DFT results

At the r2SCAN+rVV10 level, Pnma Zr3N4(100) on P-31m CdAs2O6(10-10) shows a work per unit area to separate the interface into two free surfaces of 1.68 J/m^2, a shortest nearest-neighbor distance across the interface of 1.78 Å and an interface dipole (ID) of -2.08 eV.